Computed values

1. m-hafnium(IV) oxide, Zr$_{\mathrm{Hf}}$, charge -1, spin 1/2, about C1 symmetry, nucleus: Hf with 7 O at 2.04 to 2.26 Å, 3.41 Å from the atom with the most spin: PBEsol on HSE06 geometries (remark: hardly checked against measurements for such a metal; the orbital term is left out, and may be large; the isotropic part lacks core polarization) isotropic component of the ¹⁷⁷Hf hyperfine tensor 8.31 MHz, axial hyperfine constant b of hafnium-177 with A∥ = a + 2b 0.29 MHz